Simulation summary

1. Mg3SbAs (space group C2/m): PET-MAD-S 1.6 (machine-learned potential) K_0 48 GPa
2. PdIr3Co12 (space group P-6m2): SevenNet-l3i5 (machine-learned potential) K_0 211 GPa